Calculated properties

Within r²SCAN+rVV10, K3CdBr5 (I4/mcm) is found to have a nearest-neighbour bond length d(Cd–Br) of 2.58 angstrom and a nearest-neighbour bond length d(K–Br) of 3.19 angstrom.
Within r²SCAN+U, Cu2NiF6 (No. 15) is found to have a nearest-neighbour bond length d(Cu–F) of 1.84 angstrom and a nearest-neighbour bond length d(Ni–F) of 1.96 angstrom.